Calculated properties

Y6AsSb5 (C2/m, monoclinic), (010) facet, 19.3 Å thick film by HSE06 -> density of states within about 0.2 eV of the Fermi level 0.144 states/eV per atom
BaIrNiAs2 (I-4m2), neutral Ni vacancy, 25-atom cell, from the pure elements by GGA-PBEsol -> defect formation energy 0.7 eV
VCuAu (Ama2, orthorhombic) by PET-OMat-S (machine-learned potential) -> energy of formation 0.1 eV per atom
NbRh (P21/m), (010) surface, 13.6 Å film by HSE03 -> computed band gap 0.0 eV [measured: bulk NbRh (L1_0, P4/mmm): band gap 0 eV (a metal, no gap)]
Fe3As (P63/mmc), (0001) surface, 6.3 Å film by r²SCAN+rVV10 -> net moment 2.2 μB per atom
BaCo2F6 (P-31m, trigonal), (11-20) facet, 10.6 Å thick film by PET-OMat-S (machine-learned potential) -> surface energy 0.5 J/m²
BaMg2P2O8 (R-3) by HSE06 -> energy of formation -2.8 eV per atom
SbAlTe3 (P-1, triclinic), (001) facet, 21.5 Å thick film by LDA -> ionization potential 4.1 eV